Task: estimate the HISS result for HfZr2Ru3Ge2Si in Amm2 (remark: doubtful: the cell and its end members may not have kept one structure).
Answer: energy of mixing from Hf3Ru3Ge2Si and Zr3Ru3Ge2Si in the P-62m structure -0.124 meV/atom